Calculated properties

Hf5 Nb1 Ru6(0 0 1) surface in Immm, film 13.6 angstroms in thickness by BEEF-vdW → calculated band gap 0.0 eV